Simulation summary

Calculations on FeCo2Ni (space group P4mm) (on the lattice of FeCo2Pd) with DFT (r2SCAN) yield a calculated band gap E_g of 0.00 eV.
Calculations on AgInB2C2 (space group #164) with LAK yield a calculated band gap E_g of 0.00 eV.